Simulation summary

Task: estimate the r2SCAN result for Ca2Ni4As3P (P-4m2).
Answer: imaginary part of the interband dielectric function at 3 eV 7.6 and imaginary part of the interband dielectric function at 5 eV 9.0

Task: estimate the r2SCAN result for Ir4Zn2InSn (P4/mmm).
Answer: imaginary part of the interband dielectric function at 3 eV 12 and imaginary part of the interband dielectric function at 5 eV 5.7

Q: What does r2SCAN give for Sc4AuGeC2 (P-6m2)?
A: The imaginary part of the interband dielectric function at 0.5 eV is 37, the imaginary part of the interband dielectric function at 0.75 eV is 18, the imaginary part of the interband dielectric function at 1 eV is 6.9, the imaginary part of the interband dielectric function at 1.25 eV is 8.1, the imaginary part of the interband dielectric function at 1.5 eV is 16 and the imaginary part of the interband dielectric function at 2 eV is 24.

Task: estimate the r2SCAN result for TaV2W2Si10 (I4/mmm).
Answer: imaginary part of the interband dielectric function at 3 eV 17 and imaginary part of the interband dielectric function at 5 eV 24